r2SCAN+rVV10 predicts that bis(ethylcyclopentadienyl)ruthenium adsorbed on Mo(110) with a (2×1) overlayer of 0.5 ML O in threefold hollow sites (1.12 nm² supercell) has a shortest distance from the molecule's H to the surface's Mo of 2.68 Å and a q_Bader of the adsorbed molecule of 0.08 e.
r2SCAN+rVV10 gives H2 adsorbed on amorphous WO3 with 4.1 OH per nm² (a model of tungsten's native oxide), carrying the product of O-H* + Mo(MeCp)(CO)2(NO) → O-Mo(CO)2(NO)* + MeCpH (1.46 nm² cell) (remark: includes a rearrangement of the surface; one patch of a glass that a learned potential made; the precursor's own reaction is doubtful) a shortest distance from the molecule's H to the surface's Mo of 2.02 Å, a (d_ads − d_gas)/d_gas for the molecule's most stretched H-H bond of 6 % and a q_Bader of the adsorbed molecule of 0.00 e.